Calculated properties

At the DFT-r2SCAN level, hexagonal Ho3CuGeS7 (space group P63) shows a V/N of 20.1 Å³ per atom.
According to DFT-r2SCAN, Pt6AuIn (space group P4/mmm) has a V/N of 16.0 Å³ per atom.